Q: What does r2SCAN give for Pt3Hg2Ga (P6/mmm)?
A: The G-modulus is 44 GPa and the Young's modulus E is 120 GPa.

Task: estimate the HSE06 result for Be3TaN3 (P63/mmc).
Answer: theoretical energy band gap 2.14 eV